HSE06 with r²SCAN's spin-orbit shift gives the 2D heterostructure BN/WSTe a calculated E$_{g}$(WSTe) of 1.65 eV and a calculated E$_{g}$(BN) of 5.65 eV.

HSE06 with r²SCAN's spin-orbit shift predicts that SrFI on BiOBr has a calculated E$_{g}$(BiOBr) of 3.08 eV and a calculated E$_{g}$(SrFI) of 5.42 eV.

HSE06 with r²SCAN's spin-orbit shift gives the 2D heterostructure CdPSe$_{3}$/BiTeCl a calculated E$_{g}$(BiTeCl) of 1.54 eV and a calculated E$_{g}$(CdPSe$_{3}$) of 2.37 eV.

HSE06 with r²SCAN's spin-orbit shift predicts that the 2D heterostructure W$_{0.5}$Mo$_{0.5}$Te$_{2}$/HfSeS has a calculated E$_{g}$(HfSeS) of 1.41 eV and a calculated E$_{g}$(W0.5Mo0.5Te2) of 1.29 eV.

HSE06 with r²SCAN's spin-orbit shift predicts that the 2D heterostructure SnO/ZrNCl has a calculated E$_{g}$(ZrNCl) of 2.88 eV and a calculated E$_{g}$(SnO) of 3.96 eV.

HSE06 with r²SCAN's spin-orbit shift predicts that WTeS on TiNBr has a calculated E$_{g}$(TiNBr) of 1.60 eV and a calculated E$_{g}$(WTeS) of 1.65 eV.

HSE06 with r²SCAN's spin-orbit shift predicts that AlOCl on MoSi2N4 has a calculated E$_{g}$(MoSi$_{2}$N$_{4}$) of 2.40 eV and a calculated E$_{g}$(AlOCl) of 7.51 eV.

HSE06 with r²SCAN's spin-orbit shift gives the 2D heterostructure HfNI/BiClTe a calculated E$_{g}$(BiClTe) of 1.54 eV and a calculated E$_{g}$(HfNI) of 1.37 eV.